DFT-LDA run on alpha-LiGaO2 (space group R-3m) finished: energy relative to the Pna21 phase = -53.05 meV per atom
DFT (PBE) run on chalcopyrite magnesium silicon nitride (space group I-42d) (remark: doubtful: it includes the strain energy of another functional's geometry) finished: energy relative to the Pna21 phase = 28.98 meV per atom
DFT (PBEsol) run on scandium sesquioxide (Sc2O3) (space group R-3c) finished: energy relative to the Pna21 phase = -54.84 meV per atom
DFT (PBEsol) run on chalcopyrite magnesium silicon diphosphide finished: energy relative to the Pna21 phase = -2.41 meV per atom
PBE+D3(BJ) run on α-quartz SiO2 (space group P3221) finished: energy relative to the Pna21 phase = -14.71 meV per atom
DFT (PBE) run on zinc germanium dinitride (ZnGeN2) (space group P21/c) (remark: doubtful: it includes the strain energy of another functional's geometry) finished: energy relative to the Pna21 phase = 66.57 meV per atom